First-principles data

We ran DFT-PBEsol on La$_2$PoTe (space group P4/mmm) and found that its theoretical VBM–CBM gap is 0.00 eV.
We ran DFT (LDA) on the (111) surface of WMo (space group Fd-3m) (3.6 Å film) and found that its vacuum work function is 3.82 eV.
We ran DFT (r2SCAN) on ZrTaAg (space group P4/nmm) and found that its E$_f$ is -0.05 eV atom⁻¹.
When Mn substituting for Fe in Nb$_2$FeGa$_3$ (space group P6$_3$/mmc) (1 in every 6 substituted) is calculated with DFT (r2SCAN), the density of states within about 0.4 eV of the Fermi energy is 0.453 states/eV per atom, the spin polarization near the Fermi level is -25.93 %, the total magnetic moment per cell is 13.86 μB and the max. atomic spin moment m$_s$ is 2.860 μB.
When a neutral missing Mg atom (site 1 of 2) in Mg$_2$CdZn$_4$O$_7$ (space group Cm) (28 atoms per supercell) is calculated with DFT-PBEsol (remark: doubtful: the cell, or its vacuum, may be too small for this result), the theoretical largest eigenvalue gap in the neighborhood of the Fermi level is 0.983 eV.
When perovskite CaPbO$_3$(001) surface (8.5 Å thin film) is calculated with MACE-MPA-0 (machine-learned potential), the specific surface energy is 0.89 J/m^2.
When CrNiN$_2$ (space group I$\bar{4}$2d) is calculated with DFT (r2SCAN) (remark: doubtful), the density of states within about 0.2 eV of the Fermi energy is 0.276 states/eV per atom and the max. atomic spin moment m$_s$ is 1.620 μB.
We ran MACE-MPA-0 (machine-learned potential) on YAgAl (space group P$\bar{6}$m2) and found that its lowest zone-center optical phonon frequency (negative if imaginary) is 55.47 1/cm.